Computed values

[DFT (r2SCAN)] Hf₃Si₂ in P4/mbm, tetragonal, Ga dopant on a Si site, 1 in every 12 substituted: substitution energy = 0.75 eV